Q: What does PBEsol ΔSCF on r²SCAN+rVV10 geometries give for a Cl atom (bonded to Hf, and to Al of the surface; accepting an H bond from O; one of 2 alike) of intact adsorbed HfCl4 on hydroxylated (1-102)-oriented α-Al2O3 slab with 4.1 singly coordinated and 4.1 bridging OH groups per nm² (coverage 0.82 × 10¹⁴ cm⁻²) (remark: not checked against measurements; a bond of the surface opens)?
A: The core-level Cl 2p3/2 binding-energy shift (relative to Cl bonded to Hf in gaseous HfCl4) is -2.49 eV.

Q: What does r²SCAN ΔSCF on r²SCAN+rVV10 geometries give for a Cl atom (bonded to Al, and to Hf of the surface) of intact adsorbed AlCl3 on hydroxyl-covered monoclinic HfO2(001) with a bridging OH density of 7.6 × 10¹⁴ cm⁻² (coverage 0.95 × 10¹⁴ cm⁻²) (remark: not checked against measurements; at best metastable, as a reacted form is lower)?
A: The core-level Cl 2p3/2 binding-energy shift (relative to Cl bonded to Al in gaseous AlCl3) is -2.00 eV, the initial-state part of the Cl 2p3/2 shift (relative to Cl bonded to Al in gaseous AlCl3) is -0.62 eV and the final-state (screening) part of the Cl 2p3/2 shift (relative to Cl bonded to Al in gaseous AlCl3) is -1.38 eV.